1. InGaZnO4 in P2/m, Al on Zn's site next to N on O's site, Ga and Zn ordered in rows, charge +1, spin 1/2, on the O site with 2 Ga and 2 Zn at a mean 2.03 Å, about Cs symmetry, nucleus: O with 2 Ga at 1.92 Å, 1 Zn at 2.03 Å and 1 Al at 2.22 Å, 2.79 Å from the atom with the most spin: PBEsol on HSE06 geometries ¹⁷O isotropic hyperfine coupling constant -14.6 MHz, axial component of the ¹⁷O hyperfine tensor, (A∥ − A_iso)/2 -5.06 MHz, ¹⁷O nuclear quadrupole coupling e²Qq/h 3.79 MHz, integrated spin magnetization in the atom's Voronoi volume 0.030 electrons
2. α-quartz SiO2, B_Si-Al_Si associate, charge -1, spin 1/2, about C1 symmetry, nucleus: O with 1 B at 1.53 Å and 1 Al at 1.84 Å, with the most spin: HSE06 (remark: HSE06, which gave the structure, may spread the hole too far) ¹⁷O isotropic hyperfine coupling constant -52.8 MHz, axial component of the ¹⁷O hyperfine tensor, (A∥ − A_iso)/2 -129 MHz, ¹⁷O nuclear quadrupole coupling e²Qq/h -13.7 MHz, η_EFG 0.65, integrated spin magnetization in the atom's Voronoi volume 0.851 electrons, spin-up minus spin-down s occupation in the atom's PAW sphere 0.013 electrons
3. zircon (ZrSiO4), V_O, charge -1, spin 1/2, about Cs symmetry, nucleus: O with 1 Si at 1.64 Å and 2 Zr at 2.11 to 2.25 Å, 2.25 Å from the atom with the most spin: HSE06 ¹⁷O isotropic hyperfine coupling constant 1.18 MHz, axial component of the ¹⁷O hyperfine tensor, (A∥ − A_iso)/2 -1.53 MHz, ¹⁷O nuclear quadrupole coupling e²Qq/h -3.44 MHz, η_EFG 0.65, integrated spin magnetization in the atom's Voronoi volume 0.023 electrons, PAW-sphere p spin population of the atom 0.002 electrons
4. alpha-Al2O3 in R-3c, interstitial Cu, charge 0, spin 1/2, about C1 symmetry, nucleus: O with 4 Al at 1.87 to 2.00 Å, 1.89 Å from the atom with the most spin: PBEsol on HSE06 geometries (remark: this charge is never the stable one) ¹⁷O isotropic hyperfine coupling constant -33.8 MHz, axial component of the ¹⁷O hyperfine tensor, (A∥ − A_iso)/2 -1.61 MHz, ¹⁷O nuclear quadrupole coupling e²Qq/h 2.60 MHz, integrated spin magnetization in the atom's Voronoi volume 0.014 electrons
5. quartz-type GeO2, V_Ge, charge -1, spin 1/2, about C1 symmetry, nucleus: O with 2 Ge at 1.73 to 1.91 Å, part of the defect, 3.87 Å from the atom with the most spin: DD-PBE0 on HSE06 geometries (remark: this charge is never the stable one) ¹⁷O isotropic hyperfine coupling constant 0.05 MHz, axial component of the ¹⁷O hyperfine tensor, (A∥ − A_iso)/2 -0.16 MHz, ¹⁷O nuclear quadrupole coupling e²Qq/h -6.36 MHz, integrated spin magnetization in the atom's Voronoi volume 0.000 electrons
6. ordered Hf0.5Zr0.5O2 in Pc, Al_Zr, polar orthorhombic phase, Hf and Zr in alternate (001) planes, charge 0, spin 1/2, about C1 symmetry, nucleus: O with 2 Zr at 2.00 to 2.26 Å and 1 Hf at 2.13 Å, 2.68 Å from the atom with the most spin: r2SCAN on HSE06 geometries (remark: a lower, rearranged state exists; in a test radical the isotropic part was over 25% off the all-electron value) ¹⁷O isotropic hyperfine coupling constant -12.8 MHz, axial component of the ¹⁷O hyperfine tensor, (A∥ − A_iso)/2 -11.3 MHz
7. monoclinic HfO2 in P21/c, V_O-In_Hf associate, charge 0, spin 1/2, on the O site with 3 Hf at a mean 2.08 Å, about C1 symmetry, nucleus: O with 2 Hf at 1.99 to 2.03 Å and 1 In at 2.21 Å, 2.21 Å from the atom with the most spin: r2SCAN on HSE06 geometries (remark: this charge is never the stable one; in a test radical the isotropic part was over 25% off the all-electron value) ¹⁷O isotropic hyperfine coupling constant -41.3 MHz, axial component of the ¹⁷O hyperfine tensor, (A∥ − A_iso)/2 -12.4 MHz
8. ZnO, Au_Zn, charge 0, spin 1/2, about Cs symmetry, nucleus: O with 3 Zn at 1.94 to 2.02 Å and 1 Au at 2.04 Å, 2.04 Å from the atom with the most spin, mean of 2 alike: DD-PBE0 on HSE06 geometries ¹⁷O isotropic hyperfine coupling constant -10.7 MHz, axial component of the ¹⁷O hyperfine tensor, (A∥ − A_iso)/2 -15.9 MHz, ¹⁷O nuclear quadrupole coupling e²Qq/h -3.40 MHz, integrated spin magnetization in the atom's Voronoi volume 0.090 electrons